[HSE06] orthorhombic MnCo3B2 (space group Fmm2, orthorhombic), point defect Mn(Co)^{0} (next to 4 B, 7 Co and 4 Mn), 36-atom simulation cell, with respect to the elemental phases (remark: doubtful: it includes the strain energy of another functional's geometry): formation energy = 0.61 eV
[PBEsol] rhombohedral KSrBr3 (space group R-3, rhombohedral), point defect V(Br)^{0}, 30-atom simulation cell, with respect to the elemental phases: formation energy = 4.16 eV
[HSE06] tetragonal Co4PtAl5 (space group P4/mmm, tetragonal), point defect V(Co)^{0} (site 2 of 2), 40-atom simulation cell, with respect to the elemental phases (remark: doubtful: it includes the strain energy of another functional's geometry): formation energy = 1.21 eV
[HSE06] cubic V6PtNi (space group Pm-3, cubic), point defect Vac(Pt)^{0}, 32-atom simulation cell, with respect to the elemental phases (remark: doubtful: it includes the strain energy of another functional's geometry): formation energy = 5.17 eV